Simulation summary

An O atom (bonded to 1 In, 1 Ga and 2 Zn; 2.53 Å from the defect) at interstitial H (charge +1; as a hydroxyl; nearest metals Ga at 2.4 Å, Zn at 2.5 Å, Zn at 2.7 Å, Zn at 2.8 Å and Ga at 2.9 Å) in amorphous InGaZnO4 was studied in r2SCAN (remark: such values missed their lab check; a learned potential made the glass; includes a lasting rearrangement of the glass), where its quadrupole coupling C_Q of ¹⁷O equals -3.07 MHz and its field-gradient asymmetry η equals 0.67.
Within RPBE//rev-vdW-DF2, SiH2I adsorbed on Si-terminated IrSi(011) (axes b < a < c) (remark: the same calculation in rev-vdW-DF2 missed its lab check; some starts fell apart, so it may be short-lived) is found to have a formation energy (against SiH4(g), HI(g) and H2(g)) of -1.75 eV.
An ordered monolayer of the silanetriol C8H20O3Si (O-H* + R-Si(OH)3 → O-Si(OH)2R* + H2O, R = octyl) on (0001) face of α-quartz (SiO2) carrying 9.7 geminal silanol groups per square nanometre (4.87 molecules per square nanometre, with 1 in the computational cell) was studied in BEEF-vdW on rev-vdW-DF2 geometries (remark: not checked against measurements; the silanes aren't cross-linked), where its reaction energy per molecule (from the uncoated surface and the gas, negative if favourable) equals -0.75 eV.
SiH2F2 adsorbed on the Si-terminated (112) surface of tetragonal MoSi2 was studied in optB88-vdW//rev-vdW-DF2 (remark: the same calculation in rev-vdW-DF2 missed its lab check), where its adsorption energy (negative if bound) equals -0.30 eV and its formation energy (against HF(g), SiH4(g) and H2(g)) equals -2.89 eV.